When TaMoW2 [Fm-3m] is calculated with DFT-PBEsol, the B0 is 285 GPa.